Calculated properties

When interstitial F in loosely packed, low-density amorphous InGaZnO4 (5.53 g/cm³) (fluoride site at q = -1, F–Zn bond lengths 1.95 and 2.08 Å, Fermi level at the CBM, referenced to ½F2) is calculated with HSE06 (relaxed in HSE06) (remark: a learned potential made the glass; not checked against measurements; one site in one model; the glass itself moved as HSE06 relaxed it), the E_f (q = -1) is -3.17 eV.
When cyclo[CH2CHCHCHCHCH] adsorbate on the Si-terminated (110) surface of Mo5Si3 is calculated with optB88-vdW//rev-vdW-DF2 (remark: the same calculation in rev-vdW-DF2 missed its lab check), the reaction energy of formation from gaseous CH4 and gaseous H2 is 5.41 eV.